Simulation summary

When the Ta-W-Cr compound TaWCr₂ (space group Fm3̄m) is calculated with MGGAC, the DOS within ~0.2 eV of EF is 0.594 states/eV per atom and the Fermi velocity averaged over the Fermi surface is 5.049 10⁵ m/s.

When a neutral O vacancy in AcOBr (space group P4/nmm) (24-atom cell, from the pure elements) is calculated with MACE-MPA-0+D3(BJ) (machine-learned potential), the formation energy E_f is 6.93 eV.

When a neutral Ta vacancy in ScTaO4 (space group P2/m) (24-atom cell) is calculated with HSE06+D3(BJ) (remark: doubtful: the cell, or its vacuum, may be too small for this result), the calculated largest gap near EF is 2.664 eV, the calculated E_LUMO − E_HOMO is 2.664 eV, the total magnetic moment per cell is 3 μB and the maximum site-projected spin moment is 0.813 μB.

When a (001)-oriented surface of lanthanum chromium sulfide (LaCrS₃) (space group Pnma) (thickness t = 6.5 Å) is calculated with r2SCAN+rVV10, the EA is 3.70 eV.

When a (110)-oriented surface of B2 ScPt (space group Pm3̄m) (thickness t = 13.8 Å) is calculated with PET-OMAD-S (machine-learned potential), the E_surf is 1.22 J m-2.

When a (110)-oriented surface of Ba4 I4 Po1 (space group C2/m) (thickness t = 9.2 Å) is calculated with PBEsol, the E_surf is 0.42 J m-2.

When a (001)-oriented surface of Cr-Cu compound CrCu₈ (space group I4/mmm) (thickness t = 5.4 Å) is calculated with HSEsol, the workfunction is 4.42 eV.

When the point defect P_{Sb}⁰ (site 1 of 3) in As4 Ga8 P1 Sb3 (space group R3m) (48 atoms per supercell, pure elements as reference) is calculated with HSE06 (remark: doubtful: it includes the strain energy of another functional's geometry), the formation energy E_f is -0.68 eV.

When Ge1 S2 Se2 Sn1 (space group P222) is calculated with HSE06+D3(BJ), the calculated energy gap is 2.37 eV.

We ran HSE06 on a (101)-oriented film of cadmium oxide (thickness ~10 Å, Hg replacing the outermost Cd atoms) and found that its calculated lowest direct bandgap is 2.302 eV.

When the Sc-Ir-Al-Ga compound Sc₃Ir₆Al₂Ga₁₉ (space group P1) (pair arrangement: intermediate) is calculated with r2SCAN+SOC, the DOS within ~0.4 eV of EF is 0.390 states/eV per atom.

When the point defect W_{Mo}⁰ in tungsten titanium molybdenum telluride (WTiMo₂Te₈) (space group P6̄m2) (48-site supercell) is calculated with r2SCAN+SOC, the DOS within ~0.4 eV of EF is 0.237 states/eV per atom.